1. SrSbS2F (P4/nmm): HSE06 theoretical band gap of the monolayer 0.68 eV
2. HfZr2Se6 (P-31m): HSE06 theoretical band gap of the monolayer 1.21 eV
3. In(TeO3)Br (P21/c): HSE06 theoretical band gap of the monolayer 4.61 eV
4. AuS2Br (C2221): HSE06 theoretical band gap of the monolayer 1.67 eV
5. PbI2 (R-3m): HSE06 theoretical band gap of the monolayer 3.30 eV
6. Th2H2SeS2 (R-3m): r2SCAN+rVV10 theoretical band gap of the monolayer 3.09 eV, theoretical lowest single-layer direct bandgap 3.37 eV, theoretical single-layer band gap including spin-orbit interaction 3.03 eV
7. CaIBr (P21/m): HSE06 theoretical band gap of the monolayer 5.27 eV
8. Sr2IBr3 (R-3m): HSE06 theoretical band gap of the monolayer 5.84 eV
9. YTaS4 (C2/c): HSE06 theoretical band gap of the monolayer 2.53 eV
10. CaZnAsI (R-3m): HSE06 theoretical band gap of the monolayer 1.51 eV
11. Ca(NH3)2(BH4)2 (Pbcn): HSE06 theoretical band gap of the monolayer 6.45 eV
12. Y3ZnC3 (Pmma): r2SCAN+rVV10 theoretical band gap of the monolayer 0.00 eV
13. VTe2 (P-6m2): HSE06 theoretical band gap of the monolayer 0.61 eV
14. LiRhCl4 (P2/m): HSE06 theoretical band gap of the monolayer 2.65 eV
15. Sr(PF6)2 (P-4m2): HSE06 theoretical band gap of the monolayer 10.41 eV
16. ZrSeS (Pmn21): r2SCAN+rVV10 theoretical band gap of the monolayer 1.07 eV, theoretical lowest single-layer direct bandgap 1.12 eV